First-principles data

ordered BeSiAs0.5P1.5 (C2), Ge at the As position by r2SCAN, against HSE06's band edges → donor ionization energy ΔED from the conduction band edge 1.60 eV, min(ET − EV, EC − ET) for the deepest defect level 0.83 eV
ordered Sn0.75Ge0.25O2 (Immm), As at an interstitial site by a hydrogen-like model (on r2SCAN's band mass) (remark: a hydrogen-like estimate) → donor ionization energy ΔED from the conduction band edge 0.02 eV
Al4SnO7 (Pmn21), Fe at an interstitial site by r2SCAN, against HSE06's band edges → donor ionization energy ΔED from the conduction band edge 1.18 eV, min(ET − EV, EC − ET) for the deepest defect level 2.29 eV
Sr3W2O9 (C2/c), interstitial Cl by r2SCAN, against HSE06's band edges → donor ionization energy ΔED from the conduction band edge 2.81 eV, acceptor energy level EA measured from the top of the valence band 1.48 eV, min(ET − EV, EC − ET) for the deepest defect level 1.48 eV
ordered CuInTe0.5S1.5 (C2), Mg at an interstitial site by r2SCAN, against HSE06's band edges → donor ionization energy ΔED from the conduction band edge 0.15 eV, min(ET − EV, EC − ET) for the deepest defect level 0.15 eV
ordered Sc0.125Ga0.875N (Cm), P at an interstitial site by r2SCAN, against HSE06's band edges → donor ionization energy ΔED from the conduction band edge 1.31 eV, acceptor energy level EA measured from the top of the valence band 2.63 eV, min(ET − EV, EC − ET) for the deepest defect level 1.31 eV
Sc3Ga5O12 (Ia-3d), Mn at the Sc position by r2SCAN, against HSE06's band edges → donor ionization energy ΔED from the conduction band edge 3.91 eV, acceptor energy level EA measured from the top of the valence band 2.28 eV, min(ET − EV, EC − ET) for the deepest defect level 2.28 eV
Ta2W2O11 (R-3m), Br at the O position by r2SCAN+rVV10, against HSE06's band edges → donor ionization energy ΔED from the conduction band edge 0.72 eV, min(ET − EV, EC − ET) for the deepest defect level 0.72 eV
In4GeS4 (Pa-3), N at the Ge position by r2SCAN, against HSE06's band edges → donor ionization energy ΔED from the conduction band edge 0.58 eV, acceptor energy level EA measured from the top of the valence band 1.77 eV, min(ET − EV, EC − ET) for the deepest defect level 0.58 eV, defect luminescence band maximum 1.25 eV, defect capture barrier Eb (classical) 2.08 eV
GaAl3P4 (P-43m), V on Al's site by r2SCAN, against HSE06's band edges → donor ionization energy ΔED from the conduction band edge 1.93 eV, acceptor energy level EA measured from the top of the valence band 2.13 eV, min(ET − EV, EC − ET) for the deepest defect level 0.38 eV
ordered MgSn0.5Ge0.5P2 (I-4), Co at the Ge position by r2SCAN, against HSE06's band edges → donor ionization energy ΔED from the conduction band edge 1.68 eV, acceptor energy level EA measured from the top of the valence band 0.89 eV, min(ET − EV, EC − ET) for the deepest defect level 0.95 eV, defect luminescence band maximum 1.14 eV, defect capture barrier Eb (classical) 1.77 eV
tetragonal perovskite SrHfO3, Fe at an interstitial site by r2SCAN, against HSE06's band edges → donor ionization energy ΔED from the conduction band edge 1.46 eV, acceptor energy level EA measured from the top of the valence band 4.82 eV, min(ET − EV, EC − ET) for the deepest defect level 2.31 eV
ordered AlSb0.5P0.5 (I-42d), Li at an interstitial site by a hydrogen-like model (on r2SCAN's band mass) (remark: a hydrogen-like estimate) → donor ionization energy ΔED from the conduction band edge 0.04 eV, min(ET − EV, EC − ET) for the deepest defect level 0.04 eV
PdF2-type MgF2, P at the F position by r2SCAN, against HSE06's band edges → donor ionization energy ΔED from the conduction band edge 4.03 eV, acceptor energy level EA measured from the top of the valence band 6.35 eV, min(ET − EV, EC − ET) for the deepest defect level 4.03 eV, defect luminescence band maximum 1.73 eV, defect capture barrier Eb (classical) 0.21 eV
Zn2Ti3O8 (P63mc), Pr at the Ti position by r2SCAN, against HSE06's band edges → donor ionization energy ΔED from the conduction band edge 3.04 eV, acceptor energy level EA measured from the top of the valence band 1.00 eV, min(ET − EV, EC − ET) for the deepest defect level 1.00 eV
ordered Cd0.8Zn0.2S (R3m), Si at the S position by r2SCAN, against HSE06's band edges → donor ionization energy ΔED from the conduction band edge 1.05 eV, acceptor energy level EA measured from the top of the valence band 1.53 eV, min(ET − EV, EC − ET) for the deepest defect level 1.05 eV, defect luminescence band maximum 0.51 eV, defect capture barrier Eb (classical) 0.10 eV
α-Y2Si2O7 (P-1), vanadium at the Y position by r2SCAN, against HSE06's band edges → donor ionization energy ΔED from the conduction band edge 4.61 eV, acceptor energy level EA measured from the top of the valence band 3.64 eV, min(ET − EV, EC − ET) for the deepest defect level 2.90 eV
BaTi5O11 (P21/c), Lu at the Ti position by r2SCAN, against HSE06's band edges → donor ionization energy ΔED from the conduction band edge 3.08 eV, acceptor energy level EA measured from the top of the valence band 1.20 eV, min(ET − EV, EC − ET) for the deepest defect level 1.20 eV
ordered In0.5Al0.5P (P-4m2), Zn at an interstitial site by r2SCAN, against HSE06's band edges → donor ionization energy ΔED from the conduction band edge 0.43 eV, min(ET − EV, EC − ET) for the deepest defect level 0.73 eV
BaZn2O3 (Immm), Mg at an interstitial site by r2SCAN, against HSE06's band edges → donor ionization energy ΔED from the conduction band edge 0.39 eV, min(ET − EV, EC − ET) for the deepest defect level 0.39 eV
YAl2N3 (Cmc21), interstitial S by r2SCAN, against HSE06's band edges → donor ionization energy ΔED from the conduction band edge 2.48 eV, min(ET − EV, EC − ET) for the deepest defect level 0.90 eV
W2NCl9 (P21/c), Co at an interstitial site by r2SCAN+rVV10, against HSE06's band edges → donor ionization energy ΔED from the conduction band edge 0.21 eV, min(ET − EV, EC − ET) for the deepest defect level 0.87 eV
ZnCN2 (I-42d), interstitial Ni by r2SCAN, against HSE06's band edges → donor ionization energy ΔED from the conduction band edge 2.68 eV, acceptor energy level EA measured from the top of the valence band 3.72 eV, min(ET − EV, EC − ET) for the deepest defect level 2.21 eV
Cu6Zn3Sn3Se4S8 (Cm), H at an interstitial site by r2SCAN, against HSE06's band edges → donor ionization energy ΔED from the conduction band edge 0.09 eV, min(ET − EV, EC − ET) for the deepest defect level 0.09 eV, acceptor energy level EA measured from the top of the valence band 0.83 eV, ΔE_form(H_i, q = +1) at the VBM 0.99 eV
Bi2OS2 (P4/nmm), Li at an interstitial site by a hydrogen-like model (on r2SCAN+rVV10's band mass) (remark: a hydrogen-like estimate) → donor ionization energy ΔED from the conduction band edge 0.00 eV, min(ET − EV, EC − ET) for the deepest defect level 0.00 eV
Ca7SnN6 (Ibam), Ir on Sn's site by r2SCAN, against HSE06's band edges → donor ionization energy ΔED from the conduction band edge 0.80 eV, acceptor energy level EA measured from the top of the valence band 2.00 eV, min(ET − EV, EC − ET) for the deepest defect level 0.96 eV
Mg3Te2Se (Cc), interstitial Na by a hydrogen-like model (on r2SCAN+rVV10's band mass) (remark: a hydrogen-like estimate) → donor ionization energy ΔED from the conduction band edge 0.06 eV, min(ET − EV, EC − ET) for the deepest defect level 0.06 eV
YAl3N4 (Cm), Mn on Al's site by r2SCAN, against HSE06's band edges → donor ionization energy ΔED from the conduction band edge 2.38 eV, acceptor energy level EA measured from the top of the valence band 2.10 eV, min(ET − EV, EC − ET) for the deepest defect level 1.61 eV
Sn3S4 (C2/m), Ga at an interstitial site by r2SCAN+rVV10, against HSE06's band edges → donor ionization energy ΔED from the conduction band edge 0.03 eV, min(ET − EV, EC − ET) for the deepest defect level 0.08 eV
cinnabar-type HgSe, Sn at the Se position by r2SCAN+rVV10, against HSE06's band edges → donor ionization energy ΔED from the conduction band edge 0.69 eV, acceptor energy level EA measured from the top of the valence band 0.78 eV, min(ET − EV, EC − ET) for the deepest defect level 0.69 eV
Bi7Ta3O18 (P1), Na at an interstitial site by r2SCAN, against HSE06's band edges → donor ionization energy ΔED from the conduction band edge 0.69 eV, acceptor energy level EA measured from the top of the valence band 2.97 eV, min(ET − EV, EC − ET) for the deepest defect level 0.69 eV
MgAs2 (I4122), Ti at the As position by r2SCAN, against HSE06's band edges → donor ionization energy ΔED from the conduction band edge 0.76 eV, acceptor energy level EA measured from the top of the valence band 1.45 eV, min(ET − EV, EC − ET) for the deepest defect level 0.73 eV